Computed values

With HSE06-D3(BJ)//r2SCAN+rVV10, we obtain for the etch step (*O)SiCl3 + HF(g) → *OH + SiCl3F(g) (HF breaking the last Si-O back bond; once the site has reacted with 2 HCl) on amorphous SiO2 with a surface OH density of 4.1 nm⁻² (attack on the 1.61 Å bond of the Si with pre-reaction bonds to O (1.61 Å) and Cl (2.01, 2.03, 2.04 Å), in a cell of 1.45 nm²) (remark: one patch of a glass that a learned potential made; one site of one small amorphous model; the surface is metastable, as it has a lower form) a theoretical thin-slab bandgap (before the etch step, surface states included) of 7.50 eV, a slab HOMO energy vs. vacuum before the reaction step of -9.00 eV, a vacuum-referenced lowest unoccupied eigenvalue of the slab prior to the step of -1.50 eV, a theoretical thin-slab band gap including surface states after the reaction step and removal of any gaseous product of 7.32 eV, a highest occupied eigenvalue of the reacted slab, referenced to the vacuum level, with no gas-phase products present of -8.92 eV and an E_LUMO − E_vac of the slab (after the step, any gaseous product desorbed) of -1.60 eV.